Computed values

Within r2SCAN+rVV10, a free-standing (-111) film of 5 cation layers cut from monoclinic (P21/c) Hf0.5Zr0.5O2 (Hf and Zr in alternate planes, with 1 HCl taken up on each face per 44 Å² cell) (remark: not checked against measurements) is found to have a cation-plane spacing d(1–2), numbered from the outermost plane, mean of top and bottom of 3.130 Å and a cation-plane spacing d(2–3), numbered from the outermost plane, mean of top and bottom of 3.149 Å.
the gas-phase dissociation Zr(OiPr)2 → Zr(OiPr) + OiPr was studied in PBE0-D3(BJ)//ωB97X-D3(BJ) (remark: not checked against measurements; a ground state's spin is unsure), where its BDE(0 K) equals 4.97 eV.
dissociative electron ionization of gaseous GeH<sub>2</sub>(AsH<sub>3</sub>) to GeH<sub>2</sub>⁺ (as an ion–neutral complex), AsH<sub>3</sub> and 2 electrons was studied in PBE0-D3(BJ)//ωB97X-D3(BJ) (remark: not checked against measurements), where its thermochemical threshold E<sub>th</sub>(0 K) equals 9.60 eV.
F on O's site next to N on O's site in alpha-Al2O3 (space group R-3c) (charge 0) was studied in r2SCAN (remark: such values missed their lab check), where its initial-state ΔBE(O 1s) vs. defect-free crystal (single atom at r = 3.5 Å from defect center) equals 0.13 eV, its initial-state ΔBE(O 1s) vs. defect-free crystal (single atom at r = 4.0 Å from defect center) equals 0.08 eV and its initial-state ΔBE(O 1s) vs. defect-free crystal (single atom at r = 4.7 Å from defect center) equals 0.21 eV.